When KBaSb (space group Pnma) is calculated with PBE, the energy of formation is -0.8 eV/atom.
We ran PBE on Si₃B₂N₆ (space group P31m, #157) and found that its energy of formation is -0.8 eV/atom.
We ran r²SCAN+rVV10 on CaGe(OH)6 (space group R3) and found that its energy of formation is -1.6 eV/atom.
When Cs₂NaVO₄ (space group P2₁/m, #11) is calculated with r²SCAN+rVV10, the energy of formation is -2.4 eV/atom.
We ran r2SCAN on AgSn₂As₂ (space group R3̄m, #166) and found that its energy of formation is 0.0 eV/atom.
We ran PBE on LiAg3Ru2O6 (space group C2/m) and found that its energy of formation is -0.8 eV/atom.
When Ag₂CrF₆ (space group P1, #1) is calculated with r²SCAN+U, the energy of formation is -2.0 eV/atom.
We ran r2SCAN on filled skutterudite NaFe₄Sb₁₂ and found that its energy of formation is 0.0 eV/atom.
We ran PBE on LiInS2 (space group R32) and found that its energy of formation is -0.9 eV/atom.
We ran r²SCAN+rVV10 on 3R-Ta₂CS₂ and found that its energy of formation is -1.0 eV/atom.
When monoclinic Sr₂CoWO₆ is calculated with r²SCANh, the energy of formation is -2.7 eV/atom.
We ran PBE on Cs₂Au₂Si (space group Fd3̄m, #227) and found that its energy of formation is -0.2 eV/atom.
We ran r²SCAN+U on Sr₃NiRhO₆ (space group R3̄c, #167) and found that its energy of formation is -2.2 eV/atom.
We ran r²SCAN+rVV10 on LaPtAs (space group P6̄m2, #187) and found that its energy of formation is -1.5 eV/atom.
We ran r2SCAN on Tl₄WO₅ (space group I4̄, #82) and found that its energy of formation is -1.4 eV/atom.
We ran PBE on EuPtSi (space group P6̄m2, #187) and found that its energy of formation is -1.0 eV/atom.
We ran PBE on YAuH₂ (space group P3m1, #156) and found that its energy of formation is -0.5 eV/atom.
When NaThAu₂Ge₂ (space group P3̄m1, #164) is calculated with r2SCAN, the energy of formation is -0.5 eV/atom.
When NaNi₂SbO₆ (space group P312, #149) is calculated with r²SCAN+U, the energy of formation is -1.4 eV/atom.
When K₃AgTe₅ (space group P2/m, #10) is calculated with r²SCAN+rVV10, the energy of formation is -0.6 eV/atom.
When ScUO₄ (space group P4/mmm, #123) is calculated with r2SCAN, the energy of formation is -3.6 eV/atom.
We ran PBE on Li₂MnO₂ (space group Immm, #71) and found that its energy of formation is -1.7 eV/atom.
We ran r2SCAN on La₂NiScO₆ (space group P2₁/c, #14) and found that its energy of formation is -3.1 eV/atom.
We ran r²SCAN+U on KTiSi₂O₆ (space group C2/c, #15) and found that its energy of formation is -3.0 eV/atom.